Simulation summary

With HSE06, we obtain for ordered Mg₀.₂Zn₀.₈Te (P3m1, #156) a calculated least direct gap of 2.29 eV, a calculated band gap with spin-orbit coupling of 1.98 eV and a calculated least direct gap with spin-orbit coupling of 1.98 eV.